Calculated properties

With PBEsol, we obtain for GdPd2Ga2Si in No. 65 a ρ of 8.896 g/cm^3, a ⟨dNN⟩ of 2.638 Å, a length of lattice vector a of 5.342 Å, a unit-cell parameter b of 9.066 Å, a c of 4.145 Å and an average nearest-neighbor distance around Ga (CN = 8) of 2.623 Å.